Compound; Case; Method; Remark; Result
a-SiO2 with a surface OH coverage of 4.1 per nm²; "reaction O-H* + Ru(EtCp)2 → O-Ru(EtCp)* + EtCpH (Ru(EtCp)2 = bis(ethylcyclopentadienyl)ruthenium) at a full inhibitor layer of butanoic acid (bound by nPrCOOH + OH* → C4H7O2* + H2O; 3.4 per nm²), less one molecule per cell,, supercell area 1.45 nm², p_gas = 10 Pa"; transition-state theory on optB88-vdW//r2SCAN+rVV10; "not checked against measurements; one patch of a glass that a learned potential made; the separated products may be too high; the slab has a lower form; with estimated vibrations"; "EA (Arrhenius) for volatile product desorption at 250 °C 1.26 eV; log10 of the desorption rate constant of the gaseous product in s⁻¹ at 250 °C 5.6"
isolated neutral Mg–Rh diatomic system; best candidate found for the electronic ground state; scalar-relativistic r2SCAN; -; "ΔE from the lowest to the next-lowest electronic configuration found at R = 1.8 Å 0.61 eV; ΔE from the lowest to the next-lowest electronic configuration found at R = 2 Å 0.60 eV; ΔE from the lowest to the next-lowest electronic configuration found at R = 2.2 Å 0.56 eV"
wurtzite-type GaN with yttrium substituted on 8.33% of the cation sites; no applied stress, one SQS realization with cell contents Ga44Y4N48; r2SCAN+rVV10; -; "average volume per cation 23.56 Å^3; unit-cell c/a ratio 1.612; average internal cell parameter u, in units of c 0.3795"
(Y, V) co-doped monoclinic ZrO2 (P21/c) with 9.38% Y and 9.38% V on the cation sites; no applied stress, one SQS realization with cell contents Zr26Y3V3O64; r2SCAN+rVV10; not checked against measurements; "bulk modulus (Voigt–Reuss–Hill average) 188 GPa; Hill shear modulus, GH 75 GPa"
amorphous mixed oxide of indium, gallium and zinc in the atomic proportions 10:1:1; In atom (bonded to 6 O at 2.15 to 2.32 Å), defect-free quenched configuration #3; r2SCAN with semicore states; "such values missed their lab check, which had only other elements; a learned potential made the glass"; ¹¹⁵In nuclear quadrupole coupling constant (C_Q) 89 MHz
splitting of RhBr(g) into atomic rhodium and atomic bromine; -; PBE0-D3(BJ)//ωB97X-D3(BJ); "not checked against measurements; includes a large, rough spin-orbit shift; a ground state's spin is unsure; an atom's spin-orbit lowering may be too small"; bond dissociation energy at 0 K 3.09 eV
Ca-doped, O-deficient tetragonal HfO2 (P42/nmc) with Ca on 9.38% of cation sites and compensating vacancies on 4.69% of O sites; no applied stress, one SQS realization with cell contents Hf29Ca3O61; DFT-PBEsol; "not checked against measurements; the tetragonal cell is distorted, and is tetragonal only on average; the cell is held, and may deform if free; nearer to cubic than to tetragonal"; ε∞ (mean) 4.95
non-crystalline In-Zn oxide of metal composition In:Zn = 2:1; "O atom (neighbours Zn at 1.93 Å (which has 4 O), In at 2.10 Å (5 O), In at 2.11 Å (4 O); 2.45 Å from the defect) at interstitial H (charge -1; as H on metal; nearest metals Zn at 1.7 Å, In at 2.0 Å, Zn at 2.7 Å, In at 2.8 Å and In at 3.2 Å)"; LAK ΔSCF on r2SCAN geometries; "not checked against measurements; a learned potential made the glass; usually not the lowest form at this charge; without the cell's charged background, about 0.2 eV higher per unit of positive charge"; EB(O 1s) − ⟨EB(O 1s, defect-free film)⟩ -0.38 eV
Hf(NEtMe)4 adsorbed on Ru(0001), with a full layer of H in fcc hollows; coverage 0.63 per nm², reacted: HfC12H33N4 (with H from the surface, unbound); vdW-DF2; "not checked against measurements; other products may be lower"; reactive adsorption energy relative to the gas-phase molecule (negative = exothermic) -1.29 eV
GaN(10-10), with one OH on each top Ga and one H on each top N; "band of the torsion of OH bonded to Ga (mixed with the skeletal bend at NH bonded to three Ga; 6 modes per cell), 1.0 nm² cell"; r2SCAN+rVV10; less sure, as it couples to atoms that were held; "intensity-weighted average harmonic wavenumber 496 cm⁻¹; harmonic wavenumber after deuteration (H → D) 420 cm⁻¹"
clean (11-20)-oriented InN surface; "reaction Mg(C5H5)2(g) → MgC5H5* + C5H5* (dissociative adsorption; MgC5H5 goes to the N atom and C5H5 to the In atom) at two bonded surface atoms (bare In and bare N), surface cell area 1.40 nm²"; HSE06-D3(BJ)//r2SCAN+rVV10; not checked against measurements; reaction energy ΔE, separated reactants → product, at the most favorable site found -1.80 eV
[1-10] asymmetric tilt Σ3 (55-7)/(-1-13) GB of C (diamond structure); -; DFT-HSE06; "from thin grains and few k-points, so it can be tenths of an eV off; a lower structure may exist; may depend on the cell's size"; "calculated gap energy Eg 5.51 eV; position of the highest occupied level relative to the bulk valence band edge -0.30 eV; lowest unoccupied level minus the bulk CBM -0.14 eV"
non-crystalline Ga-Zn oxide of metal composition Ga:Zn = 2:1; "O atom (bonded to 3 Ga; 2.85 Å from the defect) at an O vacancy holding two H (charge 0; as two H on metals; the missing O was bonded to 3 Ga; nearest metals Ga at 1.9 Å, Ga at 2.0 Å, Ga at 2.4 Å, Ga at 3.3 Å and Ga at 3.4 Å)"; DFT-r2SCAN; "such values missed their lab check; a learned potential made the glass"; "¹⁷O QCC (C_Q) 5.98 MHz; EFG asymmetry parameter η 0.60"
amorphous Al2O3 surface with F at an areal density of 7.2 atoms/nm²; N atom (bonded to N) of intact adsorbed N2O, coverage 0.90 × 10¹⁴ cm⁻²; r2SCAN ΔSCF on r2SCAN+rVV10 geometries; "not checked against measurements; one small patch, and a learned potential made the glass; the surface is metastable, as it has a lower form"; N 1s core-level shift in the initial-state approximation (referenced to N bonded to N in gas-phase N2O) 2.20 eV
A-lanthana; palladium-for-lanthanum substitution; DD-RSH-CAM; "less sure for a partly filled d or f shell; r2SCAN misplaces the host's 4f levels; the host's gap may be too wide"; "ε(3+/2+) − Ev 1.65 eV; Ec − ε(3+/2+) 4.63 eV; ε(2+/-) − Ev 1.95 eV; Ec − ε(2+/-) 4.33 eV"
elementary step SiH3F* + * → SiH2F* + H* on CoSi2(111) with Si termination; -; r2SCAN+rVV10//rev-vdW-DF2; not checked against measurements; energy change of the surface reaction, each species adsorbed on its own -1.28 eV